- diffusion of the pair of substitutional Ni and a vacancy on Cu sites along the (211) twin boundary in θ-CuAl2: DFT-r2SCAN (remark: not checked against measurements) segregation energy referenced to the identical defect in bulk CuAl2 (negative values favor segregation) -0.50 eV